First-principles data

Q: What does DFT-r2SCAN give for the (01-11) Ti3MoMn6Al2 surface (space group P3m1)?
A: The surface energy is 2.20 J/m².

Q: What does r2SCAN+D4 give for As2PoTe2 (space group R-3m)?
A: The magnetic moment is 0.00 μB per atom.

Q: What does DFT-r2SCAN give for HSi2O3F3 (space group P3)?
A: The magnetic moment is 0.00 μB per atom.

Task: estimate the DFT-r2SCAN result for LaAuRuO4 (space group Pbcm).
Answer: magnetic moment 0.00 μB per atom

Task: estimate the DFT-r2SCAN result for CTeO5 (space group P21/c).
Answer: magnetic moment 0.00 μB per atom

Task: estimate the DFT-r2SCAN result for Ag3B2 (space group P-3).
Answer: magnetic moment 0.00 μB per atom

Q: What does DFT-r2SCAN give for Ti3RuGa2Ge3 (space group P21)?
A: The volume is 16.6 Å³ per atom.

Q: What does DFT-r2SCAN give for the (110) Ti2MnCo surface (space group Fm-3m)?
A: The surface energy is 2.28 J/m².